{"compound": "YCu2Ge2", "space_group": "I4/mmm", "method": "PBEsol", "min. optical phonon freq. (Γ point) [cm-1]": 64, "frequency of the highest optical mode at q = 0 neglecting LO–TO splitting [cm-1]": 269, "Y vibrational wavenumber (in phase with its own images) [cm-1]": 122.7}
{"compound": "Ta3Al", "space_group": "Cmcm", "method": "r2SCAN", "min. optical phonon freq. (Γ point) [cm-1]": 69, "frequency of the highest optical mode at q = 0 neglecting LO–TO splitting [cm-1]": 338}
{"compound": "FeVSbO6", "space_group": "P42nm", "method": "r2SCAN", "min. optical phonon freq. (Γ point) [cm-1]": 116}
{"compound": "zinc blende CdTe", "space_group": "F-43m", "method": "r²SCAN+rVV10", "min. optical phonon freq. (Γ point) [cm-1]": 140, "highest phonon frequency at Γ with the non-analytical term correction [cm-1]": 166, "average frequency ω_avg of the polar lattice vibrations [cm-1]": 140}
{"compound": "hübnerite (MnWO4)", "method": "r²SCAN+U", "min. optical phonon freq. (Γ point) [cm-1]": 90}
{"compound": "K4MnO4", "space_group": "P-1", "method": "r2SCAN", "min. optical phonon freq. (Γ point) [cm-1]": 68}
{"compound": "double perovskite Y2NiMnO6", "method": "r²SCAN+U", "min. optical phonon freq. (Γ point) [cm-1]": 109}
{"compound": "MnZrO3", "space_group": "R3c", "method": "r2SCAN", "min. optical phonon freq. (Γ point) [cm-1]": 133}